Compound	Symmetry	System	Theory	Density of states within about 0.2 eV of the Fermi level [states/eV per atom]	Spin polarisation near the Fermi level [%]	Largest spin moment on one atom [μB]
orthorhombic VNbO4	Cmmm, #65	+1% biaxial strain parallel to (010)	vdW-DF-cx	0.580	83.20	1.500